First-principles data

When KYRuH6 [F-43m] is calculated with PBEsol+DMFT, the maximum dynamically screened moment of a d shell in the paramagnetic state is 0.040 Bohr magnetons and the max. instantaneous d moment is 1.278 Bohr magnetons.